DFT results

diffusion of bismuth along the Σ3 (111)[1-10] symmetrical tilt grain boundary in face-centered cubic copper by PBEsol (remark: the same calculation in r2SCAN missed its lab check) → substitutional Bi energy relative to the most stable Bi site there 0.00 eV, energy of the Bi–vacancy pair on the Cu lattice sites above the Bi ground-state configuration there 0.62 eV